Q: What does transition-state theory on HSE06-D3(BJ)//r²SCAN+rVV10 give for the reaction C2H2N3* + H2O → triazole + OH* at a full inhibitor layer of 1,2,4-triazole (bound by triazole + NH2* → C2H2N3* + NH3; 3.4 per nm²) on amorphous Si$_3$N$_4$ with 4.3 NH$_2$ and 4.3 NH per 100 Å² of surface (A = 1.16 nm², P = 10 Pa) (remark: r2SCAN+rVV10 missed its lab check on layers' densities and losses; its edge-sharing tetrahedra may be unusually reactive; one patch of a glass that a learned potential made; the slab has a lower form)?
A: The E$_a$ for desorption of the gaseous product (Arrhenius, 250 °C) is 0.98 eV and the lg(k$_{des}$/s⁻¹) for gaseous product desorption, T = 250 °C is 7.3.

Q: What does transition-state theory on optB88-vdW//r²SCAN+rVV10 give for the reaction [C2H5O]* + HfCl4 → Cl* + [C2H5O]HfCl3 at a full inhibitor layer of ethanol (bound by EtOH + OH* → C2H5O* + H2O; 3.4 per nm²), less one molecule per cell, on amorphous MoO$_3$ with 4.1 × 10¹⁴ OH/cm² (model of Mo native oxide) (A = 1.46 nm², P = 10 Pa) (remark: not checked against measurements; in the adsorbed product the ligand only bridges to the surface; one patch of a glass that a learned potential made; other bonds change too; with estimated vibrations)?
A: The E$_a$ for desorption of the gaseous product (Arrhenius, 250 °C) is 1.82 eV and the lg(k$_{des}$/s⁻¹) for gaseous product desorption, T = 250 °C is 2.1.

Q: What does transition-state theory on r²SCAN+rVV10 give for the reaction O-H* + HfCp(NMe2)3 → O-Hf(C5H5)(NMe2)2* + HNMe2 (HfCp(NMe2)3 = (cyclopentadienyl)tris(dimethylamido)hafnium) on hydroxylated monoclinic HfO2(-111), with 2.3 terminal OH and 2.3 bridging OH per nm² (1.31 nm² cell, gas at 10 Pa) (remark: not checked against measurements)?
A: The E$_a$ for desorption of the gaseous product (Arrhenius, 250 °C) is 0.64 eV, the base-10 logarithm of the Arrhenius A factor for release of the gaseous product from the surface, in s⁻¹, at 250 °C is 18.5 and the lg(k$_{des}$/s⁻¹) for gaseous product desorption, T = 250 °C is 12.3.

Q: What does transition-state theory on rev-vdW-DF2//r²SCAN+rVV10 give for the reaction N-H* + MoCl5 → N-MoCl4* + HCl on Si(100)-(2×1), with one NH2 and one H on each dimer, and every NH2 on the same side of the row (1.18 nm² cell, gas at 10 Pa) (remark: not checked against measurements; other bonds change too; the adsorbed by-product has given its proton to another atom)?
A: The E$_a$ for desorption of the gaseous product (Arrhenius, 250 °C) is 0.51 eV and the lg(k$_{des}$/s⁻¹) for gaseous product desorption, T = 250 °C is 11.5.

Q: What does transition-state theory on ωB97M-V//r²SCAN+rVV10 give for the reaction MoOCl3* + H2 → MoHOCl2* + HCl on amorphous TiO$_2$ at 4.1 OH per nm² with surface O-MoOCl$_3$* formed via O-H* + MoOCl$_4$ → O-MoOCl$_3$* + HCl (A = 1.46 nm², P = 10 Pa) (remark: not checked against measurements; one patch of a glass that a learned potential made; with estimated vibrations)?
A: The E$_a$ for desorption of the gaseous product (Arrhenius, 250 °C) is 0.29 eV and the lg(k$_{des}$/s⁻¹) for gaseous product desorption, T = 250 °C is 11.3.

Q: What does transition-state theory on r²SCAN+rVV10 give for the reaction [C2H3O2]* + Ru(acac)2(CO)2 → [C2H3O2]Ru(acac)2(CO)* + CO (Ru(acac)2(CO)2 = bis(acetylacetonato)dicarbonylruthenium) at a full inhibitor layer of acetic acid (bound by AcOH → C2H3O2* + ½ H2; 7.6 per nm²) on bare Ru(0001) (1.57 nm² cell, gas at 10 Pa) (remark: not checked against measurements; with estimated vibrations)?
A: The E$_a$ for desorption of the gaseous product (Arrhenius, 250 °C) is 0.39 eV, the base-10 logarithm of the Arrhenius A factor for release of the gaseous product from the surface, in s⁻¹, at 250 °C is 15.4 and the lg(k$_{des}$/s⁻¹) for gaseous product desorption, T = 250 °C is 11.7.

Task: estimate the transition-state theory on r²SCAN+rVV10 result for the reaction O-H* + Mn(iPr-amd)2 → O-Mn(iPr-amd)* + HiPr-amd (Mn(iPr-amd)2 = bis(N,N'-diisopropylacetamidinato)manganese) at a full inhibitor layer of (dimethylamino)trimethylsilane (bound by SiMe3(NMe2) + H* → SiC3H9* + C2H7N; 0.7 per nm²) on methylated amorphous SiO$_2$ with 2.8 Si-CH$_3$/nm² and 1.4 OH/nm² (model of SiOCH) (A = 1.45 nm², P = 10 Pa) (remark: not checked against measurements; one patch of a glass that a learned potential made; the slab may have a lower form; with estimated vibrations).
Answer: E$_a$ for desorption of the gaseous product (Arrhenius, 250 °C) 1.66 eV, base-10 logarithm of the Arrhenius A factor for release of the gaseous product from the surface, in s⁻¹, at 250 °C 19.8 and lg(k$_{des}$/s⁻¹) for gaseous product desorption, T = 250 °C 3.8

Q: What does transition-state theory on r²SCAN+rVV10 give for the reaction C6H6N* + H* → aniline at a full inhibitor layer of aniline (bound by aniline + OH* → C6H6N* + H2O; 3.3 per nm²) on hydroxylated hexagonal La$_2$O$_3$(0001) slab with a surface OH concentration of 10.0 nm⁻² (A = 1.20 nm² per cell) (remark: this method missed its lab check on layers' densities and losses; other bonds change too; the slab has a lower form; the surface has many forms, and lower ones may exist)?
A: The E$_a$ for desorption of the gaseous product (Arrhenius, 250 °C) is 0.87 eV, the base-10 logarithm of the Arrhenius A factor for release of the gaseous product from the surface, in s⁻¹, at 250 °C is 18.0 and the lg(k$_{des}$/s⁻¹) for gaseous product desorption, T = 250 °C is 9.5.

Q: What does transition-state theory on rev-vdW-DF2//r²SCAN+rVV10 give for the reaction C12H28NSi* + H2 → SiMe2(nOct)(NMe2) + H* at a full inhibitor layer of (dimethylamino)dimethyl(octyl)silane (bound by SiMe2(nOct)(NMe2) → SiC12H28N* + ½ H2; 1.1 per nm²) on clean (100)-oriented TiN surface (A = 1.78 nm², P = 10 Pa) (remark: r2SCAN+rVV10 missed its lab check on layers' densities and losses; the reference surface relaxed to a lower form)?
A: The E$_a$ for desorption of the gaseous product (Arrhenius, 250 °C) is 1.81 eV and the lg(k$_{des}$/s⁻¹) for gaseous product desorption, T = 250 °C is 3.3.

Task: estimate the transition-state theory on optB88-vdW//r²SCAN+rVV10 result for the reaction [C4H9S]* + MoCl5 → Cl* + [C4H9S]MoCl4 at a full inhibitor layer of butanethiol (bound by BuSH → C4H9S* + H*; 4.4 per nm²) on bare NiSi(010), in the setting Pnma, whose b is the shortest axis (1.13 nm² cell, gas at 10 Pa) (remark: not checked against measurements; each molecule is taken to wait as the bound ion; other bonds change too; the slab has a lower form; with estimated vibrations).
Answer: E$_a$ for desorption of the gaseous product (Arrhenius, 400 °C) 1.44 eV and lg(k$_{des}$/s⁻¹) for gaseous product desorption, T = 400 °C 8.6

Q: What does transition-state theory on optB88-vdW//r²SCAN+rVV10 give for the reaction C6H11O* + H* → C6H12O at a full inhibitor layer of 3-hexyne (bound by hexyne + H* → C6H11*; 2.8 per nm²) on wurtzite CoO(0001) with 5.7 bridging OH per nm² (a model of cobalt's native oxide) (1.40 nm² cell) (remark: r2SCAN+rVV10 missed its lab check on layers' densities and losses; this method nearly closes the oxide's gap)?
A: The E$_a$ for desorption of the gaseous product (Arrhenius, 250 °C) is 0.83 eV and the lg(k$_{des}$/s⁻¹) for gaseous product desorption, T = 250 °C is 10.5.

Q: What does transition-state theory on HSE06-D3(BJ)//r²SCAN+rVV10 give for the reaction O-H* + Ru(acac)2(CO)2 → O-Ru(acac)(CO)2* + Hacac (Ru(acac)2(CO)2 = bis(acetylacetonato)dicarbonylruthenium) on non-crystalline Al$_2$O$_3$ with 7.2 surface OH groups per square nanometer (A = 2.22 nm², P = 10 Pa) (remark: not checked against measurements; one patch of a glass that a learned potential made; the slab has a lower form)?
A: The E$_a$ for desorption of the gaseous product (Arrhenius, 250 °C) is 1.30 eV and the lg(k$_{des}$/s⁻¹) for gaseous product desorption, T = 250 °C is 6.4.

Q: What does transition-state theory on HSE06-D3(BJ)//r²SCAN+rVV10 give for the reaction Ru(dmbd)(CO)3 → Ru(dmbd)(CO)2* + CO (Ru(dmbd)(CO)3 = tricarbonyl(2,3-dimethylbutadiene)ruthenium) on non-crystalline InGaZnO$_4$ with 6.9 surface OH groups per square nanometer (A = 1.16 nm², P = 10 Pa) (remark: not checked against measurements; one patch of a glass that a learned potential made; the slab has a lower form)?
A: The E$_a$ for desorption of the gaseous product (Arrhenius, 250 °C) is 0.22 eV and the lg(k$_{des}$/s⁻¹) for gaseous product desorption, T = 250 °C is 12.7.

Q: What does transition-state theory on r²SCAN+rVV10 give for the reaction Mo(CO)2(NO)* + H2 → Mo(CO)(NO)(H2)* + CO on amorphous WO3 with 4.1 OH per nm² (a model of tungsten's native oxide), carrying the product of O-H* + Mo(MeCp)(CO)2(NO) → O-Mo(CO)2(NO)* + MeCpH (A = 1.46 nm², P = 10 Pa) (remark: not checked against measurements; one patch of a glass that a learned potential made; the precursor's own reaction is doubtful)?
A: The E$_a$ for desorption of the gaseous product (Arrhenius, 250 °C) is 0.11 eV, the base-10 logarithm of the Arrhenius A factor for release of the gaseous product from the surface, in s⁻¹, at 250 °C is 13.9 and the lg(k$_{des}$/s⁻¹) for gaseous product desorption, T = 250 °C is 12.8.

Task: estimate the transition-state theory on HSE06-D3(BJ)//r²SCAN+rVV10 result for the reaction Mo(NMe2)3* + H2 → MoH(NMe2)2* + HNMe2 (with further changes of bonds) on hydroxylated monoclinic ZrO2(-111), with 4.5 bridging OH per nm², carrying the product of O-H* + Mo(NMe2)4 → O-Mo(NMe2)3* + HNMe2 (A = 1.33 nm², P = 10 Pa) (remark: not checked against measurements; a structure isn't fully relaxed; other bonds change too; the precursor's own reaction is doubtful).
Answer: E$_a$ for desorption of the gaseous product (Arrhenius, 250 °C) 0.71 eV and lg(k$_{des}$/s⁻¹) for gaseous product desorption, T = 250 °C 10.7

Task: estimate the transition-state theory on r²SCAN+rVV10 result for the reaction O-H* + Ru(acac)3 → O-Ru(acac)2* + Hacac (Ru(acac)3 = tris(acetylacetonato)ruthenium) on native-oxide model for ruthenium consisting of a disordered RuO$_2$ layer on Ru(0001) with 3.8 OH per square nanometre (A = 1.57 nm², P = 10 Pa) (remark: not checked against measurements; one patch of a glass that a learned potential made).
Answer: E$_a$ for desorption of the gaseous product (Arrhenius, 250 °C) 1.37 eV, base-10 logarithm of the Arrhenius A factor for release of the gaseous product from the surface, in s⁻¹, at 250 °C 18.6 and lg(k$_{des}$/s⁻¹) for gaseous product desorption, T = 250 °C 5.4

Q: What does transition-state theory on optB88-vdW//r²SCAN+rVV10 give for the reaction C5H7O2* + H2O → Hacac + OH* at a full inhibitor layer of acetylacetone (enol) (bound by Hacac → C5H7O2* + ½ H2; 2.4 per nm²) on clean platinum (111) surface (A = 1.67 nm², P = 10 Pa) (remark: r2SCAN+rVV10 missed its lab check on layers' densities and losses; other bonds change too)?
A: The E$_a$ for desorption of the gaseous product (Arrhenius, 250 °C) is 0.82 eV and the lg(k$_{des}$/s⁻¹) for gaseous product desorption, T = 250 °C is 10.4.

Q: What does transition-state theory on r²SCAN+rVV10 give for the reaction O-H* + RuCp2 → O-Ru(C5H5)* + CpH (RuCp2 = bis(cyclopentadienyl)ruthenium) on hydroxylated wurtzite ZnO(0001) (5.6 bridging OH/nm²) (A = 1.08 nm², P = 10 Pa) (remark: not checked against measurements; the polar slab has an unscreened field)?
A: The E$_a$ for desorption of the gaseous product (Arrhenius, 250 °C) is 0.90 eV, the base-10 logarithm of the Arrhenius A factor for release of the gaseous product from the surface, in s⁻¹, at 250 °C is 18.3 and the lg(k$_{des}$/s⁻¹) for gaseous product desorption, T = 250 °C is 9.6.

Q: What does transition-state theory on r²SCAN+rVV10 give for the reaction [C6H5N]H* + InCp → [C6H5N]In* + CpH (InCp = (cyclopentadienyl)indium) at a full inhibitor layer of aniline (bound by aniline → C6H6N* + ½ H2; 2.6 per nm²) on clean molybdenum (110) surface (A = 1.54 nm², P = 10 Pa) (remark: not checked against measurements; with estimated vibrations)?
A: The E$_a$ for desorption of the gaseous product (Arrhenius, 250 °C) is 0.62 eV, the base-10 logarithm of the Arrhenius A factor for release of the gaseous product from the surface, in s⁻¹, at 250 °C is 17.1 and the lg(k$_{des}$/s⁻¹) for gaseous product desorption, T = 250 °C is 11.2.

Task: estimate the transition-state theory on ωB97M-V//r²SCAN+rVV10 result for the reaction Ru(tmm)(CO)3 → Ru(tmm)(CO)2* + CO (Ru(tmm)(CO)3 = tricarbonyl(trimethylenemethane)ruthenium) on H-terminated 4H-SiC(0001) (one H per surface Si atom) (A = 0.98 nm², P = 10 Pa) (remark: not checked against measurements; on the hexagonally stacked one of this polytype's two terraces).
Answer: E$_a$ for desorption of the gaseous product (Arrhenius, 250 °C) 0.06 eV and lg(k$_{des}$/s⁻¹) for gaseous product desorption, T = 250 °C 12.7

Q: What does transition-state theory on rev-vdW-DF2//r²SCAN+rVV10 give for the reaction C6H5* + H2 → C6H6 + H* at a full inhibitor layer of C6H6 (bound by C6H6 → C6H5* + ½ H2; 2.7 per nm²) on bare W(110) (1.48 nm² cell, gas at 10 Pa) (remark: r2SCAN+rVV10 missed its lab check on layers' densities and losses)?
A: The E$_a$ for desorption of the gaseous product (Arrhenius, 250 °C) is 2.17 eV and the lg(k$_{des}$/s⁻¹) for gaseous product desorption, T = 250 °C is -3.4.

Task: estimate the transition-state theory on rev-vdW-DF2//r²SCAN+rVV10 result for the reaction Ru(PhEt)(Et-chd) → RuC8H12* + C8H10* (and then C8H10 leaves to the gas; Ru(PhEt)(Et-chd) = (1-ethyl-1,4-cyclohexadiene)(ethylbenzene)ruthenium) on non-crystalline Ta$_2$O$_5$ with 4.7 surface OH groups per square nanometer (A = 1.27 nm², P = 10 Pa) (remark: not checked against measurements; one patch of a glass that a learned potential made; the slab has a lower form).
Answer: E$_a$ for desorption of the gaseous product (Arrhenius, 250 °C) 0.50 eV and lg(k$_{des}$/s⁻¹) for gaseous product desorption, T = 250 °C 12.4